First-principles data

We ran hybrid DFT (HSE06) on Ca8Y15PbO32 [No. 166] and found that its calculated largest E_g near the Fermi energy is 2.725 eV, its calculated occupied-unoccupied gap is 1.078 eV and its maximum spin magnetic moment on a single atom is 0.218 μ_B.
When the (0001) surface of Fe2Al [P-3m1] (12.7 Å film) is calculated with DFT (r2SCAN), the work function is 3.87 eV.
We ran r²SCAN-L on a substitutional Ta impurity at the Ti site (site 1 of 5) in TiAl [No. 156] (sublattice concentration 1/20) (remark: doubtful: it includes the strain energy of another functional's geometry) and found that its substitutional energy is 0.30 eV.
When CdC4N2H4Cl2(100) [No. 12] (5.8 Å slab) is calculated with DFT-LDA (remark: doubtful: it includes the strain energy of another functional's geometry), the surface energy per unit area is 0.17 J/m^2.
We ran DFT (PBEsol) on Zr4CoIrPt2Cu4Al4 [No. 121] and found that its near-Fermi-level density of states (DOS, window half-width ≈ 0.4 eV) is 0.536 states/eV per atom, its maximum phonon frequency at Γ (simulation cell) is 307.0 1/cm and its mixing energy relative to Zr2IrPtCu2Al2 and Zr2CoPtCu2Al2 in the P-4m2 structure is -3.606 meV per atom.
We ran MS1 on a substitutional Au impurity at the Co site in CoTe [No. 129] (sublattice concentration 1/16) and found that its near-Fermi-level density of states (DOS, window half-width ≈ 0.4 eV) is 0.727 states/eV per atom.
When MgHg4SeTe4 [No. 44] is calculated with mBEEF (remark: doubtful: it includes the strain energy of another functional's geometry), the formation enthalpy is -0.43 eV/atom.
We ran HISS on IrO2 [Pa-3] and found that its near-Fermi-level density of states (DOS, window half-width ≈ 0.4 eV) is 0.525 states/eV per atom.
When a neutral Co-on-Au antisite (8-fold site) in CoPdAu2In [P3m1] (30-atom cell, from the pure elements) is calculated with DFT (r2SCAN), the formation enthalpy is 1.03 eV.
We ran BEEF-vdW on a substitutional Pt impurity at the Ni site in Ca2Rh3Ni [No. 166] (sublattice concentration 1/4) and found that its near-Fermi-level density of states (DOS, window half-width ≈ 0.4 eV) is 0.889 states/eV per atom.
When the (101) surface of TiBi2 [I4/mcm] (6.7 Å film) is calculated with PBEsol+DMFT, the calculated energy band gap is 0.00 eV.
We ran DFT (r2SCAN) on the neutral N vacancy (2-fold site) in In4Al2N3P3 [No. 8] (supercell size: 36 atoms) and found that its average nearest-neighbor outward relaxation at the defect site is 0.266 Å and its maximum atomic displacement in the host lattice is 0.645 Å.
We ran DFT (PBEsol) on a substitutional Sr impurity at the Mo site in MoAl5 [No. 15] (sublattice concentration 1/6) and found that its near-Fermi-level density of states (DOS, window half-width ≈ 0.4 eV) is 0.313 states/eV per atom.
We ran optPBE-vdW on the neutral La vacancy (8-fold site) in Mg3La4Ag [No. 123] (32-atom cell, μ_i = μ_i(pure element)) (remark: doubtful: it includes the strain energy of another functional's geometry) and found that its formation enthalpy is 1.55 eV.
When AlB2-type BaGa2(11-20) (8.7 Å slab) is calculated with hybrid DFT (HSE06) (remark: doubtful: it includes the strain energy of another functional's geometry), the surface energy per unit area is 0.83 J/m^2.
We ran hybrid DFT (HSE06) on CdZn4SeTe4 [Cm] and found that its calculated largest E_g near the Fermi energy is 1.250 eV and its calculated occupied-unoccupied gap is 1.250 eV.
When Ba2In2O5(001) [No. 12] (11.9 Å slab) is calculated with DFT (PBEsol), the ionization potential (IP) is 4.87 eV.
We ran r²SCAN+SOC on In3Ga3PSb5 [No. 8] and found that its calculated occupied-unoccupied gap is 0.029 eV.
We ran DFT (PBEsol) on a substitutional Zr impurity at the Ti site in L21 TiCo2Al (sublattice concentration 1/8) and found that its substitutional energy is 0.59 eV.
When the neutral Ta vacancy in TaSn2S3Se3 [No. 156] (36-atom cell, μ_i = μ_i(pure element)) is calculated with rMS-RPBEl (remark: doubtful: it includes the strain energy of another functional's geometry), the formation enthalpy is 2.76 eV.
When a substitutional Zn impurity at the Mg site (site 3 of 5) in Mg15Sc [No. 187] (sublattice concentration 1/45) is calculated with SCAN+rVV10 (remark: doubtful: it includes the strain energy of another functional's geometry), the substitutional energy is -0.15 eV.
When Cd3S2O [Cc] is calculated with optB88-vdW, the m_h* (harmonic average over directions) is 0.252 mₑ.
When a neutral Ge vacancy in SrRhGeSi2 [I4mm] (25-atom cell) is calculated with r²SCAN+rVV10, the near-Fermi-level density of states (DOS, window half-width ≈ 0.4 eV) is 0.389 states/eV per atom.
When In5Sn3 [P4/mmm] is calculated with DFT-LDA, the near-Fermi-level density of states (DOS, window half-width ≈ 0.4 eV) is 0.462 states/eV per atom.